Computed values

monoclinic Ge$_2$SnTe$_4$ (C2/m) was studied in hybrid DFT (HSE06), where its volume equals 30.1 Å^3/atom.

Ca2PbSnO6 (P21/c) was studied in r2SCANh, where its volume equals 12.9 Å^3/atom.